DFT results

We ran DFT (r2SCAN) on Ni at the coincidence interface of Rh(111) with O-terminated α-quartz SiO2(0001) (most stable site, one solute atom per 0.81 nm², matched at 13:4 surface cells, rotated by 13.9°, SiO2 strained by -1.5% and -1.5%) (remark: an idealized interface, with no sites tried inside the SiO2) and found that its distance from the Ni solute to the nearest O atom is 1.95 Å, its distance from the Ni solute to the nearest Rh atom is 2.67 Å, its Bader charge of the nickel solute is 0.73 e, its magnetic moment of the Ni solute (Hirshfeld) is 1.26 μ_B and its Ni solute Voronoi volume is 12.7 Å³.